Computed values

Within a photodiode's simulation (drift-diffusion, with HSE06's gap and AMSET on r2SCAN's bands), La<sub>3</sub>YO<sub>6</sub> in Ia-3 (wavelength: 193, thickness: 2000, diameter: 80, bias: 5, gap: HSE06, bands: semilocal) is found to have a bandwidth (BW) as a photodiode of 3.82 GHz, a quantum efficiency at a wavelength of 193 nm of 100 %, a bandwidth × quantum efficiency of 3.82 GHz and a saturation photocurrent per unit area of 452.2 A/cm².
HgBeSe<sub>2</sub> in I-42d was studied in r2SCANh, where its ΔE<sub>f</sub> equals -0.60 eV atom⁻¹.
Within r2SCAN with the coupling to phonons, KNi<sub>2</sub>Ga<sub>9</sub> in P-62m (spin-orbit: if heavy) is found to have an electronic heat capacity coefficient calculated with r2SCAN, after any correction for spin-orbit interaction of 15.51 mJ/(mol K²).
BeRh<sub>2</sub>O<sub>4</sub> in Pnma was studied in r2SCAN+U, where its B<sub>0</sub> equals 237 GPa.
Within r2SCAN+U, RbGdW2O8 in C2/c is found to have a calculated minimum direct band gap of 4.19 eV and a calculated energy gap including spin-orbit interaction of 4.14 eV.
BiRhTe in P2<sub>1</sub>3 (temperature: 600, bands: hse06) was studied in Boltzmann transport at a constant relaxation time (r2SCAN's bands fitted to HSE06's, with spin-orbit coupling), where its Seebeck coefficient α (no doping, 600 K) equals 185 μV K⁻¹.
Within r2SCAN+rVV10, the YWN<sub>2</sub> (012) surface in Pnma is found to have a work function φ of 3.77 eV.
LiYGe in P-62m was studied in r²SCAN, where its net spin moment equals 0.00 μ_B/atom.
Within r²SCAN, the defect chalcopyrite HgIn<sub>2</sub>Te<sub>4</sub> (102) surface is found to have a surface formation energy of 0.34 J/m^2.
CaCd<sub>2</sub>O<sub>3</sub> in Cmcm was studied in AMSET without the carriers' screening of phonons (r2SCAN's bands fitted to HSE06's, with spin-orbit coupling), where its polar optical phonon (POP) fraction of intrinsic hole scattering at 900 K equals 99 %, its thermoelectric power factor (PF) anisotropy ratio, best/worst axis, with hole doping optimized for the best axis (AMSET, T = 900 K) equals 45.4, its peak thermoelectric power factor (PF) for holes along the most favorable axis calculated with AMSET at 900 K equals 25.1 μW/(cm K²), its hole conductivity σ<sub>p</sub> from AMSET (10¹⁹ holes/cm³, 900 K) equals 3 S/cm and its hole drift mobility μ computed using AMSET at a carrier density of 10¹⁹ cm⁻³ and 900 K equals 2 cm²/Vs.
Within r²SCAN, MgNi<sub>4</sub>As<sub>2</sub> in P4<sub>2</sub>/mnm is found to have a cell volume per atom of 13.3 A^3/atom.
Within r2SCAN+rVV10, Zn(N<sub>3</sub>)<sub>2</sub> (zinc azide) in C2 is found to have a calculated minimum direct band gap of 3.87 eV.